Calculated properties

[r2SCAN+rVV10] TiCl4 on hydroxylated wz-ZnO(10-10) (3.0 terminal OH, 3.0 bridging OH, 3.0 H2O per nm²), adsorbed without dissociation, 0.75/nm² (remark: partly dissociated, with a bond stretched by over 18%; a bond of the surface opens): deformation energy of the surface = 4.13 eV, deformation energy of the adsorbate = 3.18 eV, interaction energy of the deformed adsorbate and surface = -9.33 eV, nonlocal dispersion term of the adsorption energy = -0.50 eV, zero-point energy change on adsorption = 0.03 eV, highest harmonic wavenumber of the adsorbate = 899 cm-1
[r2SCAN+rVV10] O3 on unpassivated, bare Pt(111), adsorbed without dissociation, 0.94/nm² (remark: at best metastable, as a reacted form is lower in r2SCAN+rVV10): deformation energy of the surface = 0.11 eV, deformation energy of the adsorbate = 0.79 eV, interaction energy of the deformed adsorbate and surface = -3.11 eV, nonlocal dispersion term of the adsorption energy = -0.27 eV, zero-point energy change on adsorption = 0.03 eV, highest harmonic wavenumber of the adsorbate = 850 cm-1
[r2SCAN+rVV10] SiH4 adsorbed on OH-terminated 4H-SiC(0001), with one OH on each top Si atom, adsorbed without dissociation, 1.02/nm² (remark: an idealized termination): deformation energy of the surface = 0.00 eV, deformation energy of the adsorbate = 0.00 eV, interaction energy of the deformed adsorbate and surface = -0.20 eV, nonlocal dispersion term of the adsorption energy = -0.13 eV, zero-point energy change on adsorption = 0.04 eV, highest harmonic wavenumber of the adsorbate = 2243 cm-1
[r2SCAN+rVV10] SiHCl3/H(1 ML, fcc)/Ru(0001), adsorbed without dissociation, 0.99/nm²: deformation energy of the surface = 0.00 eV, deformation energy of the adsorbate = 0.00 eV, interaction energy of the deformed adsorbate and surface = -0.42 eV, nonlocal dispersion term of the adsorption energy = -0.34 eV, zero-point energy change on adsorption = 0.01 eV, highest harmonic wavenumber of the adsorbate = 2298 cm-1
[r2SCAN+rVV10] Zr(NEtMe)4 adsorbed on bare α-quartz SiO2(0001), closed by siloxane bridges, adsorbed without dissociation, 0.70/nm²: deformation energy of the surface = 0.00 eV, deformation energy of the adsorbate = 0.03 eV, interaction energy of the deformed adsorbate and surface = -0.77 eV, nonlocal dispersion term of the adsorption energy = -0.63 eV
[r2SCAN+rVV10] trimethylsilyl chloride on clean Cu(111), adsorbed without dissociation, 1.14/nm²: deformation energy of the surface = 0.02 eV, deformation energy of the adsorbate = 0.02 eV, interaction energy of the deformed adsorbate and surface = -0.60 eV, nonlocal dispersion term of the adsorption energy = -0.40 eV
[r2SCAN+rVV10] SiMe3F adsorbed on Si(100)-(2×1), with one OH and one H on each dimer, and every OH on the same side of the row, adsorbed without dissociation, 0.85/nm²: deformation energy of the surface = 0.07 eV, deformation energy of the adsorbate = 0.02 eV, interaction energy of the deformed adsorbate and surface = -0.53 eV, nonlocal dispersion term of the adsorption energy = -0.25 eV
[r2SCAN+rVV10] SiH4 on a GaN(0001) slab with NH2 on three out of four top Ga atoms and NH3 on the others, adsorbed without dissociation, 0.95/nm² (remark: the slab has an unscreened polarization field): deformation energy of the surface = 0.00 eV, deformation energy of the adsorbate = 0.00 eV, interaction energy of the deformed adsorbate and surface = -0.23 eV, nonlocal dispersion term of the adsorption energy = -0.13 eV, zero-point energy change on adsorption = 0.03 eV, highest harmonic wavenumber of the adsorbate = 2238 cm-1